- Zr₂ZnN(001) surface [#63], 4.4 Å film: r2SCAN+SOC work function φ 3.27 eV
- Hf₂Pt₂AlSb(110) surface [#122], 8.8 Å film: r2SCAN work function φ 4.11 eV